NbMo2CrN4 (P2/m), +0.75% uniaxial strain along [100] by PBEsol → lattice constant a 4.907 Å, lattice constant b 2.822 Å, lattice constant c 5.545 Å, density 8.496 g/cm³, mean distance to the nearest neighbour 2.116 Å, shortest distance from Mo to its first shell of neighbours 2.125 Å
CMnNb (I-4m2, no. 119) by PBEsol → lattice constant a 4.229 Å, lattice constant c 8.067 Å, density 7.358 g/cm³, mean distance to the nearest neighbour 1.995 Å
tungsten trioxide (P1, no. 1), -1.5% (001) biaxial strain by PBE → lattice constant a 7.282 Å, lattice constant b 7.591 Å, lattice constant c 8.356 Å, density 5.939 g/cm³, mean distance to the nearest neighbour 1.829 Å, shortest distance from W to its first shell of neighbours 1.717 Å; vs experiment: unstrained WO3 (monoclinic, P21/c): density = 7.2 g/cm³
As4Ga5InP2 (Pm, no. 6) by PBEsol → lattice constant a 6.938 Å, lattice constant b 4.003 Å, lattice constant c 9.793 Å, density 5.038 g/cm³, mean distance to the nearest neighbour 2.417 Å, β of the conventional cell 90.17 °
Hf2MgO6Zn (R3, no. 146), +0.5% (11-20) biaxial strain by r2SCAN → lattice constant a 5.272 Å, lattice constant c 14.30 Å, density 7.888 g/cm³, mean distance to the nearest neighbour 2.021 Å, shortest distance from O to its first shell of neighbours 2.009 Å, longest distance from O to its first shell of neighbours 2.396 Å
RbFeF4 (Pmmn) by PBE+U → lattice constant a 7.810 Å, lattice constant b 7.813 Å, lattice constant c 6.382 Å
Al3C5Hf3 (P6_3/mmc, no. 194) by r2SCAN → lattice constant a 3.314 Å, lattice constant c 27.35 Å, density 8.636 g/cm³, mean distance to the nearest neighbour 2.123 Å, shortest distance from C to its first shell of neighbours 1.913 Å, longest distance from C to its first shell of neighbours 2.347 Å
Mg2CdSn5O8 (Pm), at 2 GPa by r2SCAN+D3(BJ) → lattice constant a 7.967 Å, lattice constant b 3.551 Å, lattice constant c 9.423 Å, density 5.675 g/cm³, mean distance to the nearest neighbour 2.082 Å, shortest distance from Cd to its first shell of neighbours 2.260 Å